Calculated properties

crystal; case; functional; d_TS(C-H), breaking bond [Å]; ν_imag of the transition state (magnitude, slab frozen) [cm-1]; total net Bader charge of the adsorbed species in the TS geometry [e]; ZPE correction to the forward barrier [eV]
CCHCHCHCHO(a) → CCHCHCHCO(a) + H(a) on the Rh(211) facet; -; rev-vdW-DF2; 1.54; 715; -0.82; -0.16
dissociation of adsorbed CH2OH into adsorbed CHOH and H on O-precovered Ru(0001) (3.9 O atoms per nm²); slab area 1.02 × 10⁻¹⁴ cm² per cell; rev-vdW-DF2; 1.60; 806; -0.26; -0.15
the reaction CH3C(CH)(CH3)NH2* → CH3C(C)(CH3)NH2* + H* on Mo(110); -; rev-vdW-DF2; 1.53; 925; -0.93; -0.11